gaseous Sn(SiCl3)Cl3 was studied in PBE0-D3(BJ), where its Sn-Si internuclear separation (center-ligand) equals 2.573 Å, its Sn-Cl internuclear separation (center-ligand) equals 2.309 Å, its IAO charge on the central Sn equals 1.01 e and its Bader partial charge on the Sn centre equals 1.61 e.